First-principles data

According to hybrid DFT (HSE06), the point defect Cl_S in ordered Mg0.5Cd0.5S0.5Se0.5 [Pmc2_1, No. 26] (1 of 8 replaced) has a computed largest Eg near the Fermi energy of 2.672 eV and a computed gap between the highest occupied and lowest unoccupied levels of 0.000 eV.
According to HSE12s, the point defect Be_Cd in cadmoselite (CdSe) (doped with 12.5% beryllium) has a computed largest Eg near the Fermi energy of 1.867 eV and a computed gap between the highest occupied and lowest unoccupied levels of 1.867 eV. Experiment gives undoped CdSe (hexagonal, P63mc) a band gap of 1.7 eV.